strontium–indium neutral-atom pair in isolation, zero of energy at infinitely separated atoms, lowest electronic state obtained; scalar-relativistic MP2 (remark: not checked against measurements); two-body interaction energy at 1.5 Å separation: 34.03 eV; two-body interaction energy at 1.6 Å separation: 24.24 eV; two-body interaction energy at 1.8 Å separation: 12.57 eV; two-body interaction energy at 2 Å separation: 6.580 eV; two-body interaction energy at 2.2 Å separation: 3.351 eV; two-body interaction energy at 2.4 Å separation: 1.593 eV
the first transition state in the aqueous cleavage of the Si-O bond of Si(OH)F2-OSiH3 (a cluster model of SiO2) by HF with H3PO4, 3 further explicit waters, etchant at 1 mol/L, its parts already together, associative path; at this point: Si-F forms and H transfer; ωB97M-V/SMD//B3LYP-D4; Si-O Wiberg bond order (bond to the leaving group): 0.74; partial charge on the central Si from IAO population analysis: 2.02 e; leaving O atom charge (IAO): -1.02 e; Wiberg bond order (WBO) of the forming silicon–fluorine bond: 0.18